Calculated properties

r²SCAN gives the (101) surface of BeInAl2SiN5 (space group P21) a surface energy of 1.9 J/m2. r2SCAN+DMFT at 600 K with a fixed double counting, paramagnetic predicts that tetragonal Mn2GaPo (space group I4/mmm) (double counting: fixed, kelvin: 600) has a paramagnet's gap by DMFT of 0.0 eV, a paramagnet's largest lasting local moment along one axis by DMFT of 3.46 μB and a largest instantaneous local moment along one axis by DMFT of 3.63 μB. r²SCAN gives orthorhombic Cu2ZnO2 (space group P21212) a net moment of 0.0 μB/atom. r²SCAN predicts that monoclinic RbDy2AlO5 (space group P21/c) has a volume of 17 Å³/atom.